Calculated properties

compound, symmetry, system, method, remark, "mean in-plane stress, positive in tension [GPa]"
Br1 Cs1 I2 Sn1, "P4/mmm, No. 123", +0.8% biaxial strain in the (001) plane, DFT-PBE, -, 0.312
LaSb2 (lanthanum antimonide), "Cmce, No. 64", +2.4% biaxial strain in the (001) plane, DFT-PBEsol, -, 2.448
CaCu5, P6/mmm, +1% biaxial strain in the (11-20) plane, DFT-PBEsol, doubtful, 1.793
rhombohedral Sb, R-3m, +0.75% biaxial strain in the (11-20) plane, DFT-PBEsol, -, 0.621
ScIn2AlO6 (scandium indium aluminum oxide), "Cm, No. 8", -2% biaxial strain in the (010) plane, DFT (LDA), -, -7.030
Ga3AsSb2, I-4m2, -3% biaxial strain in the (001) plane, DFT-PBEsol, -, -3.084
alpha-NiS, P63/mmc, -1% biaxial strain in the (0001) plane, DFT (LDA), doubtful, -2.766
Au2In6Sn, P-3m1, +1.2% biaxial strain in the (0001) plane, DFT-r2SCAN, -, 1.230
14H-SiC, "P3m1, No. 156", "+1.5% biaxial strain in the (10-10) plane, other dimensions held", DFT-PBE, -, 7.881
In3Sb (indium antimonide), "Pmm2, No. 25", "-3.6% biaxial strain in the (100) plane, other dimensions held", DFT-PBEsol, -, -4.584
HfZrO4 (hafnium zirconium oxide), "P2_1, No. 4", "+2.4% biaxial strain in the (001) plane, other dimensions held", DFT-PBEsol, -, 11.87
SiO2, P6222, +3% biaxial strain in the (10-10) plane, DFT-PBE, -, 6.163
Ag3AuI4 (silver gold iodide), "P3m1, No. 156", -1.5% biaxial strain in the (0001) plane, GFN1-xTB (tight binding), doubtful: it relaxed to a cell whose proportions differ from the given one's by over 8%, -0.565
SrCu2O3 (strontium copper oxide), "Cmmm, No. 65", -2% biaxial strain in the (001) plane, DFT-PBE, doubtful, -8.407
TiCu intermetallic, "P-6m2, No. 187", -0.8% biaxial strain in the (0001) plane, DFT (LDA), doubtful, -1.951
In5Sn intermetallic, "R32, No. 155", -1% biaxial strain in the (0001) plane, DFT-PBEsol, -, -0.515
CdZn9, Amm2, "+1.5% biaxial strain in the (001) plane, other dimensions held", DFT-PBEsol, -, 2.658
PtBi2 intermetallic, "P31m, No. 157", -3% biaxial strain in the (0001) plane, DFT-PBEsol, -, -3.638
LiNiO2 (lithium nickel oxide), "P4/mmm, No. 123", -0.75% biaxial strain in the (110) plane, DFT-PBE, doubtful, -2.672
Ge1 O6 Si2, "C222, No. 21", +3% biaxial strain in the (001) plane, DFT-PBE, -, 3.503
α-Si3N4, "P31c, No. 159", +2.4% biaxial strain in the (0001) plane, DFT-PBE, -, 10.84
Cd3Se3O10, P21, "-4.5% biaxial strain in the (010) plane, other dimensions held", DFT-PBEsol, -, -6.704
Sc6InN7 (scandium indium nitride), "R-3m, No. 166", "+3% biaxial strain in the (0001) plane, other dimensions held", DFT-PBEsol, -, 13.88
Br2 F2 Sn1, "Cmmm, No. 65", -2.4% biaxial strain in the (010) plane, r²SCAN+D3(BJ), -, -3.530
LaYAl2O6 (lanthanum yttrium aluminum oxide), "R32, No. 155", "-3% biaxial strain in the (10-10) plane, other dimensions held", DFT-PBEsol, -, -16.62
AgCuS, Cmcm, +0.75% biaxial strain in the (100) plane, DFT-PBEsol, doubtful, 0.342
Ge6 Si1 Sn5, "P3m1, No. 156", "-3% biaxial strain in the (11-20) plane, other dimensions held", MS2, -, -4.984
ZrCuInBi intermetallic, "P4/nmm, No. 129", -1% biaxial strain in the (001) plane, DFT-PBE, doubtful, -1.583
C7 Si1, "P-43m, No. 215", "+2.4% biaxial strain in the (001) plane, other dimensions held", DFT-PBE, -, 18.57
Cu2 Hg1 Se4 Si1, "I-4, No. 82", "-2.4% biaxial strain in the (001) plane, other dimensions held", DFT-PBE, doubtful, -3.433
CuIn4AuSn4 intermetallic, "C2, No. 5", +0.75% biaxial strain in the (001) plane, DFT-PBEsol, -, 0.692
CuP2 (copper phosphide), "P2_1/c, No. 14", +0.5% biaxial strain in the (010) plane, DFT-PBE, doubtful, 0.943